SnIn$_{4}$Se$_{8}$ (I$\bar{4}$, no. 82) by r2SCAN+rVV10 -> cell volume per atom 29 A^3/atom
In$_{2}$SbAs (P$\bar{4}$m2, no. 115), H interstitial (H$_\text{i}$) by the study of a defect in HSE06 (with r2SCAN+rVV10's lattice and size correction) -> HSE06 defect formation energy of interstitial hydrogen in the +1 charge state (Fermi level at the VBM, H$_{2}$ gas reservoir) 1.13 eV
Ni$_{5}$La$_{9}$O$_{19}$ (Pmma, no. 51) by DFT-r2SCAN -> cell volume per atom 13 A^3/atom
PbS$_{2}$ (lead(IV) sulfide) (I4/mcm, no. 140) by r2SCAN+rVV10 -> density 6.42 g/cc, energy relative to competing phases 27 meV per atom, atomization energy per atom 3.51 eV/atom
Fe5Pd (Cmmm) by DFT-r2SCAN -> E$_{form}$ 0.0 eV/atom
SnZrCu$_{2}$(10$\bar{1}$0) (P6$_{3}$/mmc, no. 194) by DFT-PBEsol -> work function 4.8 eV
Th$_{2}$HTe$_{3}$ (Ibam, no. 72) by DFT-r2SCAN -> cell volume per atom 29 A^3/atom
τ-Co$_{23}$B$_{6}$(1 1 1) by PET-MAD, on structures that it relaxed and DFT didn't (remark: on (111), next to Co) -> N$_{2}$ dissociation barrier from the adsorbed state, with energies and relaxed structures from a machine-learned interatomic potential 0.29 eV, machine-learned force field (MLFF) energy of side-by-side N$_{2}$ dissociation products at MLFF-optimized geometries -2.34 eV
Zr$_{7}$O$_{8}$N$_{4}$ (P1, no. 1), Br interstitial (Br$_\text{i}$) by DFT-r2SCAN -> partial atomic volume of a single added Br atom 25.3 Å³, M$_{tot}$(host cell + one Br atom) − M$_{tot}$(host cell) 1 μB
barite-type barium tetrafluoroberyllate by DFT-r2SCAN -> particle elongation (Gibbs–Wulff construction) 1.05, flatness of the Wulff polyhedron 1.078, percentage area of the main crystallographic form in the equilibrium habit 43 %, weighted surface energy γ̄ (Wulff shape) 0.46 J m-2, formation energy E$_{f}$ of 5 nm NPs -3.889 eV/atom, sphericity (Wulff construction) 0.89
ScWSi (Pnma) by r2SCAN+rVV10 -> incompressibility 165 GPa
α-Sr2CuB2O6 by r2SCAN+U (remark: the magnetic order is undecided) -> largest atomic magnetic moment 0.68 μB, net magnetization 0.09 T, energy change from FM to the most stable non-FM ordering 0.0 meV per magnetic atom